ωB97M-V//ωB97X-D3(BJ) run on gas-phase dissociation Si(OMe)2(OtBu) → Si(OMe)(OtBu) + OCH3 (remark: not checked against measurements) finished: bond dissociation energy at 0 K = 2.64 eV
ωB97M-V//ωB97X-D3(BJ) run on the gas-phase dissociation BMe2(NEtMe) → BMe2 + NEtMe (remark: not checked against measurements) finished: bond dissociation energy at 0 K = 5.29 eV
r2SCAN-D4//ωB97X-D3(BJ) run on the gas-phase dissociation Ta(NtBu)(NEtMe)2 → Ta(NEtMe)2 + NtBu (remark: not checked against measurements) finished: bond dissociation energy at 0 K = 5.85 eV
B2GP-PLYP-D3(BJ)//ωB97X-D3(BJ) run on gas-phase dissociation In(MeCp)Me → InMe + MeCp (remark: not checked against measurements) finished: bond dissociation energy at 0 K = 1.19 eV
CCSD(T)//ωB97X-D3(BJ) run on gas-phase ZrCl homolysis to Zr and Cl (remark: not checked against measurements; a ground state's spin is unsure; an atom's spin-orbit lowering may be too small) finished: bond dissociation energy at 0 K = 4.48 eV
CCSD(T)//ωB97X-D3(BJ) run on cleavage of the OF–F bond in gas-phase OF₂ (remark: not checked against measurements) finished: bond dissociation energy at 0 K = 1.62 eV
ωB97M-V//ωB97X-D3(BJ) run on GeH(OH)(g) dissociating to GeH(g) and OH(g) (remark: not checked against measurements) finished: bond dissociation energy at 0 K = 4.24 eV
B2GP-PLYP-D3(BJ)//ωB97X-D3(BJ) run on B(NH₂)₂(g) dissociating to B(NH₂)(g) and NH₂(g) (remark: not checked against measurements) finished: bond dissociation energy at 0 K = 3.98 eV
PBE0-D3(BJ)//ωB97X-D3(BJ) run on gas-phase dissociation AlMe3(NCMe) → AlMe2(NCMe) + CH3, NCMe: acetonitrile (remark: not checked against measurements) finished: bond dissociation energy at 0 K = 2.96 eV
r2SCAN-D4//ωB97X-D3(BJ) run on gas-phase dissociation SnEtCl2 → SnCl2 + C2H5 (remark: not checked against measurements) finished: bond dissociation energy at 0 K = 0.81 eV
PBE0-D3(BJ)//ωB97X-D3(BJ) run on cleavage of the TaH₂Cl–Cl bond in gas-phase TaH₂Cl₂ (remark: not checked against measurements) finished: bond dissociation energy at 0 K = 4.99 eV
CCSD(T)//ωB97X-D3(BJ) run on cleavage of the CH₂C(O)OH–H bond in gas-phase AcOH, parent molecule: acetic acid (remark: not checked against measurements) finished: bond dissociation energy at 0 K = 4.20 eV
CCSD(T)//ωB97X-D3(BJ) run on As(SH)₃(g) dissociating to As(SH)₂(g) and SH(g) (remark: not checked against measurements) finished: bond dissociation energy at 0 K = 2.43 eV
CCSD(T)//ωB97X-D3(BJ) run on cleavage of the CHFCl–I bond in gas-phase CHFClI (remark: not checked against measurements) finished: bond dissociation energy at 0 K = 2.04 eV
r2SCAN-D4//ωB97X-D3(BJ) run on gas-phase dissociation Si(nBu)Cl3 → Si(nBu)Cl2 + Cl (remark: not checked against measurements) finished: bond dissociation energy at 0 K = 4.68 eV
B2GP-PLYP-D3(BJ)//ωB97X-D3(BJ) run on gas-phase dissociation PMe2(NCO) → PMe(NCO) + CH3 (remark: not checked against measurements) finished: bond dissociation energy at 0 K = 2.95 eV
r2SCAN-D4//ωB97X-D3(BJ) run on gas-phase dissociation BF3(py) → BF3 + pyridine, py: pyridine (remark: not checked against measurements) finished: bond dissociation energy at 0 K = 1.05 eV
B2GP-PLYP-D3(BJ)//ωB97X-D3(BJ) run on the gas-phase dissociation WOBr → WBr + O (remark: not checked against measurements) finished: bond dissociation energy at 0 K = 7.76 eV
r2SCAN-D4//ωB97X-D3(BJ) run on gas-phase dissociation SiCl2(py) → SiCl(py) + Cl, py: pyridine (remark: not checked against measurements) finished: bond dissociation energy at 0 K = 3.90 eV
r2SCAN-D4//ωB97X-D3(BJ) run on the gas-phase dissociation CF3CH2CF3 → CF3CH2CF2 + F, parent molecule: 1,1,1,3,3,3-hexafluoropropane (remark: not checked against measurements) finished: bond dissociation energy at 0 K = 5.21 eV
B2GP-PLYP-D3(BJ)//ωB97X-D3(BJ) run on gas-phase dissociation SiMe3(OCH2CF3) → SiMe2(OCH2CF3) + CH3 (remark: not checked against measurements) finished: bond dissociation energy at 0 K = 3.90 eV
CCSD(T)//ωB97X-D3(BJ) run on cleavage of the WH₂F₃–F bond in gas-phase WH₂F₄ (remark: not checked against measurements) finished: bond dissociation energy at 0 K = 4.83 eV
r2SCAN-D4//ωB97X-D3(BJ) run on the gas-phase dissociation MoO2Cl2(AsH3) → MoO2Cl(AsH3) + Cl (remark: not checked against measurements) finished: bond dissociation energy at 0 K = 3.61 eV
B2GP-PLYP-D3(BJ)//ωB97X-D3(BJ) run on gas-phase dissociation CoCp(NH3) → CoCp + NH3 (remark: not checked against measurements) finished: bond dissociation energy at 0 K = 1.39 eV